DFT results

| crystal | space group | system | theory | remark | result |
|---|---|---|---|---|---|
| Al2Ni3 | #123 | +0.75% biaxial strain in the (001) plane | GGA-PBEsol | doubtful | largest atomic spin magnetic moment 0.160 Bohr magnetons |
| MnSe4Y2 | #227 | on the lattice of Y2ZnSe4 | HSE | - | largest atomic spin magnetic moment 4.498 Bohr magnetons |
| RbSr2V3O10 | P4/mmm | - | r²SCAN | - | largest atomic spin magnetic moment 0.000 Bohr magnetons |
| vanadium monoselenide (VSe) | #63 | - | rSCAN | - | largest atomic spin magnetic moment 2.384 Bohr magnetons |
| LiO6TiV2 | #8 | -1.6% biaxial strain in the (100) plane | GGA-PBEsol | - | largest atomic spin magnetic moment 1.389 Bohr magnetons; strain energy per atom 0.573 meV per atom; average of the two in-plane principal stresses (tension taken as positive) -1.221 GPa |
| Pb2VReO6 | C2/m | - | r²SCAN | - | largest atomic spin magnetic moment 2.140 Bohr magnetons |
| chromium(III) iodide (CrI3) | - | 2D slab | GGA-PBE | - | largest atomic spin magnetic moment 3.190 Bohr magnetons |
| Cr4F6Mg3O6 | #217 | - | r²SCAN | - | largest atomic spin magnetic moment 2.940 Bohr magnetons |